Simulation summary

| Formula | Space group | Theory | Result |
|---|---|---|---|
| CuZnAlSe$_{3}$ | Cm | PBEsol | calculated energy gap 0.00 eV |
| FeCo2Sn | P4/mmm | MACE-MPA-0 (machine-learned potential) | volume per atom 13.3 Å³/atom |